Simulation summary

KNaAl2Br8 (R-3) by r²SCAN+rVV10 => theoretical smallest valence-to-conduction band separation at the same k-point 4.95 eV
CsTlSiTe3 (C2/m) by r²SCAN+rVV10 => zz component of the Si electric-field-gradient tensor in its principal axis system 1.81 ×10²¹ V/m², asymmetry parameter η of the Si EFG tensor 0.88